PBEsol predicts that NiAgCu6 [P2/m] (at 2.5 GPa) has a cell volume per atom of 11.7 A^3/atom.
SOGGA gives Li2MnCl4 [I-42m, No. 121] a magnetic moment of 0.71 μB per atom.
PBEsol predicts that Ga2Al4N3As3 [P3m1, No. 156] (uniaxial [1-100] strain of +1.6%) has a unit-cell edge length a of 3.582 Å, a c of 17.79 Å, a density of 4.368 g/cm³, a mean nearest-neighbour (NN) spacing of 2.081 Å, a d_min(As–first shell) of 2.327 Å and a largest As–ligand distance in the first coordination shell of 2.466 Å.
GLLB-SC predicts that InGaP2 [P3m1, No. 156] (biaxial ε_∥ = -1.5%, (0001) plane) has a directionally averaged hole effective mass (harmonic mean) of 0.303 m_0.
EAM (force field) gives FeCoPt5 [R3m] a min. optical phonon freq. at Γ (imag. as negative) of 34.20 cm⁻¹.
PBEsol predicts that AuHg2GaTe4 [I-42m, No. 121] has a cell volume per atom of 31.9 A^3/atom.
PET-OMat-S (machine-learned potential) predicts that Co2NiPd [P21/m] has a cell volume per atom of 12.1 A^3/atom.
PBEsol gives Ba4Hf3O10 [I4/mmm, No. 139] a calculated smallest valence-to-conduction band gap at the same k-point of 3.658 eV.
PBEsol+DMFT predicts that Fe3Co4Sn2 [P-3m1, No. 164] has a highest long-lived on-site d-electron moment in the paramagnetic (PM) phase of 2.588 μB and a largest unscreened (instantaneous) d-shell local moment of 2.770 μB.
optPBE-vdW predicts that CePtIn2 [Cmcm, No. 63] has a spin polarisation near the Fermi level of 71.00 % and a highest spin magnetic moment among all atomic sites of 0.644 μB.
HSE06+D3(BJ) predicts that C6F8O4 [P-1, No. 2] has a calculated smallest valence-to-conduction band gap at the same k-point of 4.580 eV.
DD-RSH-CAM gives C5H5NO3S [P21/c, No. 14] (under an applied pressure of 2 GPa) a calculated band-gap energy of 5.86 eV.
MACE-MPA-0 (machine-learned potential) gives HfZr4CN4 [R3m, No. 160] a polycrystalline shear modulus in the Voigt-Reuss-Hill approximation of 148.4 GPa, a VRH-averaged elastic modulus E of 374.1 GPa, an elastic modulus C11 of 452.1 GPa, an elastic modulus C12 of 159.1 GPa, an elastic modulus C13 of 172.4 GPa and an elastic modulus C33 of 428.8 GPa.
PBEsol predicts that LiZrPdAl [P-43m, No. 215] has a cell volume per atom of 15.9 A^3/atom.
PBEsol predicts that LaRu2FeO6 [R3] (-2.4% biaxial strain in the (0001) plane) (remark: doubtful) has a cell volume per atom of 11.2 A^3/atom.
HSE06+D3 predicts that C18H10Cl2As2 [P21/c, No. 14] has a calculated band-gap energy of 3.48 eV.